Simulation summary

| compound | space group | method | result |
|---|---|---|---|
| Rb3KS2 | P-4m2 | r2SCAN+rVV10 | dNN(K–S) 3.28 angstrom; dNN(Rb–S) 3.28 angstrom |
| Y3Sc2Ag3 | Immm | DFT (r2SCAN) | Drude plasma energy ħΩ_p 3.20 eV; √⟨v_F²⟩ 3.18 ×10⁵ m/s; ρ0 × λ 16.8 ×10⁻¹⁶ Ω m²; plasma frequency along the direction where it is lowest 2.59 eV; maximum plasma energy ħω_p 3.72 eV; resistivity × MFP along the best axis 14.3 ×10⁻¹⁶ Ω m² |
| tetragonal CaCoRhB₂ | I4̄m2, tetragonal | DFT (r2SCAN) | elastic stiffness constant C11 274 GPa; elastic stiffness constant C12 94.8 GPa; elastic stiffness constant C13 32.9 GPa; elastic stiffness constant C33 127 GPa; elastic stiffness constant C44 46.5 GPa; elastic stiffness constant C66 146 GPa |
| hexagonal SrMgPd | P6̄2m, hexagonal | DFT (r2SCAN) | E_form -0.52 eV atom⁻¹ |
| orthorhombic Mg₂NiCuGe₂ | Ibam, orthorhombic | DFT (r2SCAN) | volume-normalized absorption cross section of a small nanosphere in water (400–700 nm) 21 μm²/μm³; volume-normalized absorption cross section of a small nanosphere in water (700–1350 nm) 7.1 μm²/μm³ |
| orthorhombic Ni₂Rh₃Pt₃ | Pmmm, orthorhombic | DFT (r2SCAN) | electronic density of states N(EF) with SO coupling 1.06 per eV per atom; binding energy per atom relative to free atoms (SOC included) 5.10 eV atom⁻¹ |
| tetragonal CuZn₂GeSe₄ | I4̄2m, tetragonal | DFT (r2SCAN) | resistivity–mean free path product along the worst axis 108 ×10⁻¹⁶ Ω m² |
| cubic magnesium polonide | F4̄3m, cubic | r2SCAN+rVV10 | atomic volume 36.4 A^3/atom |